Calculated properties

| Crystal | Space group | System | Method | Remark | Result |
|---|---|---|---|---|---|
| rhombohedral SrCd₂As₆O₁₈ | R3̄m | hydrogen in an interstitial position (Hᵢ) | the study of a defect in DD-RSH-CAM (with r2SCAN+rVV10's lattice and size correction) | - | depth of the hydrogen interstitial donor level below the conduction band edge, from DD-RSH-CAM 0.47 eV; deepest defect level from the nearest band edge (DD-RSH-CAM) 0.47 eV; E_f(H_i⁺) at the VBM (DD-RSH-CAM, relative to H₂ gas) -3.88 eV |
| triclinic Al₂Ge₅O₁₃ | P1̄ | hydrogen in an interstitial position (Hᵢ) | the study of a defect in DD-RSH-CAM (with r2SCAN+rVV10's lattice and size correction) | - | depth of the hydrogen interstitial donor level below the conduction band edge, from DD-RSH-CAM 0.16 eV; DD-RSH-CAM acceptor ionisation energy of the defect, measured from the valence band edge 6.31 eV; deepest defect level from the nearest band edge (DD-RSH-CAM) 0.16 eV; E_f(H_i⁺) at the VBM (DD-RSH-CAM, relative to H₂ gas) -3.55 eV |
| Pb2O3 | R-3 | interstitial H | the study of a defect in DD-RSH-CAM (with r2SCAN+rVV10's lattice and size correction) | - | depth of the hydrogen interstitial donor level below the conduction band edge, from DD-RSH-CAM 0.88 eV; DD-RSH-CAM acceptor ionisation energy of the defect, measured from the valence band edge 2.13 eV; deepest defect level from the nearest band edge (DD-RSH-CAM) 0.88 eV; E_f(H_i⁺) at the VBM (DD-RSH-CAM, relative to H₂ gas) -1.75 eV |
| MgInO(PO4) | Pnnm | interstitial H | the study of a defect in DD-RSH-CAM (with r2SCAN+rVV10's lattice and size correction) | - | depth of the hydrogen interstitial donor level below the conduction band edge, from DD-RSH-CAM 1.43 eV; DD-RSH-CAM acceptor ionisation energy of the defect, measured from the valence band edge 5.58 eV; deepest defect level from the nearest band edge (DD-RSH-CAM) 1.43 eV; E_f(H_i⁺) at the VBM (DD-RSH-CAM, relative to H₂ gas) -4.39 eV |
| SrBiTaO4F2 | Pc | interstitial H | the study of a defect in DD-RSH-CAM (with r2SCAN+rVV10's lattice and size correction) | - | depth of the hydrogen interstitial donor level below the conduction band edge, from DD-RSH-CAM 1.47 eV; DD-RSH-CAM acceptor ionisation energy of the defect, measured from the valence band edge 4.87 eV; deepest defect level from the nearest band edge (DD-RSH-CAM) 1.47 eV; E_f(H_i⁺) at the VBM (DD-RSH-CAM, relative to H₂ gas) -3.41 eV |
| K6Tl2TaNbO6F6 | Amm2 | interstitial H | the study of a defect in DD-RSH-CAM (on r2SCAN+rVV10's structures) | - | depth of the hydrogen interstitial donor level below the conduction band edge, from DD-RSH-CAM 0.51 eV; DD-RSH-CAM acceptor ionisation energy of the defect, measured from the valence band edge 4.25 eV; deepest defect level from the nearest band edge (DD-RSH-CAM) 0.51 eV |
| ScGaO3 | Pnma | interstitial H | the study of a defect in DD-RSH-CAM (on r2SCAN+rVV10's structures) | - | depth of the hydrogen interstitial donor level below the conduction band edge, from DD-RSH-CAM 1.21 eV; DD-RSH-CAM acceptor ionisation energy of the defect, measured from the valence band edge 5.67 eV; deepest defect level from the nearest band edge (DD-RSH-CAM) 1.21 eV |
| ilmenite-type LiAsO3 | R-3 | interstitial H | the study of a defect in DD-RSH-CAM (with r2SCAN+rVV10's lattice and size correction) | - | depth of the hydrogen interstitial donor level below the conduction band edge, from DD-RSH-CAM 2.13 eV; DD-RSH-CAM acceptor ionisation energy of the defect, measured from the valence band edge 6.04 eV; deepest defect level from the nearest band edge (DD-RSH-CAM) 2.13 eV; E_f(H_i⁺) at the VBM (DD-RSH-CAM, relative to H₂ gas) -3.90 eV |
| triclinic GaAlGe₅O₁₃ | P1̄ | hydrogen in an interstitial position (Hᵢ) | a hydrogen-like model (on r2SCAN+rVV10's band mass) | a hydrogen-like estimate | depth of the hydrogen interstitial donor level below the conduction band edge, from DD-RSH-CAM 0.03 eV; deepest defect level from the nearest band edge (DD-RSH-CAM) 0.03 eV |
| monoclinic LiAs₃O₈ | C2/c | hydrogen in an interstitial position (Hᵢ) | a hydrogen-like model (on r2SCAN+rVV10's band mass) | a hydrogen-like estimate | depth of the hydrogen interstitial donor level below the conduction band edge, from DD-RSH-CAM 0.03 eV; deepest defect level from the nearest band edge (DD-RSH-CAM) 0.03 eV |
| orthorhombic LiMg₃InO₅ | Cmcm | hydrogen in an interstitial position (Hᵢ) | the study of a defect in DD-RSH-CAM (with r2SCAN+rVV10's lattice and size correction) | - | depth of the hydrogen interstitial donor level below the conduction band edge, from DD-RSH-CAM 0.22 eV; DD-RSH-CAM acceptor ionisation energy of the defect, measured from the valence band edge 5.75 eV; deepest defect level from the nearest band edge (DD-RSH-CAM) 0.22 eV; E_f(H_i⁺) at the VBM (DD-RSH-CAM, relative to H₂ gas) -2.84 eV |
| monoclinic Hf₃Sn₅O₁₆ | C2 | hydrogen in an interstitial position (Hᵢ) | the study of a defect in DD-RSH-CAM (with r2SCAN+rVV10's lattice and size correction) | - | depth of the hydrogen interstitial donor level below the conduction band edge, from DD-RSH-CAM 0.15 eV; DD-RSH-CAM acceptor ionisation energy of the defect, measured from the valence band edge 5.92 eV; deepest defect level from the nearest band edge (DD-RSH-CAM) 0.15 eV; E_f(H_i⁺) at the VBM (DD-RSH-CAM, relative to H₂ gas) -3.53 eV |
| Ca3Cd2O5 | C2/m | interstitial H | the study of a defect in DD-RSH-CAM (with r2SCAN+rVV10's lattice and size correction) | - | depth of the hydrogen interstitial donor level below the conduction band edge, from DD-RSH-CAM 0.26 eV; DD-RSH-CAM acceptor ionisation energy of the defect, measured from the valence band edge 4.65 eV; deepest defect level from the nearest band edge (DD-RSH-CAM) 0.26 eV; E_f(H_i⁺) at the VBM (DD-RSH-CAM, relative to H₂ gas) -2.29 eV |
| monoclinic Na₂ZnO₂ | P2₁/c | hydrogen in an interstitial position (Hᵢ) | the study of a defect in DD-RSH-CAM (with r2SCAN's lattice and size correction) | - | depth of the hydrogen interstitial donor level below the conduction band edge, from DD-RSH-CAM 0.47 eV; DD-RSH-CAM acceptor ionisation energy of the defect, measured from the valence band edge 4.63 eV; deepest defect level from the nearest band edge (DD-RSH-CAM) 0.47 eV; E_f(H_i⁺) at the VBM (DD-RSH-CAM, relative to H₂ gas) -3.11 eV |
| orthorhombic Mg₂ZnO₃ | Immm | hydrogen in an interstitial position (Hᵢ) | the study of a defect in DD-RSH-CAM (with r2SCAN+rVV10's lattice and size correction) | - | depth of the hydrogen interstitial donor level below the conduction band edge, from DD-RSH-CAM 1.07 eV; DD-RSH-CAM acceptor ionisation energy of the defect, measured from the valence band edge 5.51 eV; deepest defect level from the nearest band edge (DD-RSH-CAM) 1.07 eV; E_f(H_i⁺) at the VBM (DD-RSH-CAM, relative to H₂ gas) -2.00 eV |